| crystal | symmetry | method | C13 [GPa] | C33 [GPa] | C44 [GPa] | Poisson's ratio (Voigt–Reuss–Hill average) | polycrystalline longitudinal sound velocity [km s⁻¹] | isotropic aggregate VS [km s⁻¹] |
|---|---|---|---|---|---|---|---|---|
| rhombohedral ZnCd3TeSe3 | R3m, no. 160 | PBEsol | 36.41 | 84.33 | 14.90 | 0.352 | 3.618 | 1.729 |
| tetragonal K5AgO2Po | P4/mmm, no. 123 | HSE06 | 15.24 | 42.88 | 7.39 | 0.300 | 3.324 | 1.778 |
| Zr2Pt2GaBi | I-42d | PBEsol | 105.9 | 201.8 | 65.50 | 0.317 | 4.373 | 2.264 |
| Mg2ZrSiO6 | R3 | PBEsol | 123.9 | 325.2 | 117.3 | 0.266 | 8.949 | 5.055 |